Computed values

According to DFT-PBE, CsKSnCl6 (F-43m) (-2.4% [001] uniaxial strain) has an atomic volume of 32.1 Å^3/atom. According to PET-OMAD-S (machine-learned potential), Ge3Si5C4 (Pm) ((100) biaxial strain, ε = -0.8%) has an atomic volume of 13.3 Å^3/atom. At the DFT-PBE level, Lu4PN3 (Pm-3m) (remark: doubtful) shows an atomic volume of 15.5 Å^3/atom. At the DFT (LDA) level, GeTi3O8 (R3m) shows an atomic volume of 22.7 Å^3/atom.